First-principles data

| crystal | system | theory | remark | transition level below conduction band (+2/0, between each charge's most stable site) [eV] |
|---|---|---|---|---|
| O-vacancy defect in amorphous InGaZnO4 | averaged over samples | HISS | a learned potential made the glass; not checked against measurements | 0.10 |